Simulation summary

hydroxylated (0001) surface of α-Al2O3 with a bridging OH density of 15.3 nm⁻², reaction O-AlCl2* + H2O → O-AlCl(OH)* + HCl (co-reactant's ligand exchange; following O-H* + AlCl3 → O-AlCl2* + HCl; the grafted Al is bonded to one O and two OH of the surface), 1.37 nm² cell by r2SCAN+rVV10 (remark: the saddle covers only part of the step) -> TS distance between the H and Cl atoms that become bonded 1.87 Å, TS distance between the Al and O atoms that become bonded 1.98 Å, R(O-H) in the transition-state geometry, bond broken 1.03 Å, R(Al-Cl) in the transition-state geometry, bond broken 3.02 Å, ν_i(TS), lower bound 63 1/cm